Simulation summary

α-cristobalite SiO2(101) surface with 4.9 single silanol groups per nm², band of the O-H stretch of OH bonded to Ru and Si (one mode per cell) at the reacting site before the step O-Ru(EtCp)* + N2H4 → O-Ru(NHNH2)* + EtCpH (earlier: Ru(EtCp)(dmpd) binds at O-H and loses dmpd as Hdmpd; dmpd = 2,4-dimethylpentadienyl), supercell cross-section 1.6 nm²
functional: DFT (PBEsol)
remark: not checked against measurements; another conformer than in r2SCAN+rVV10
infrared intensity per cell for polarization perpendicular to the surface: 2.1 km/mol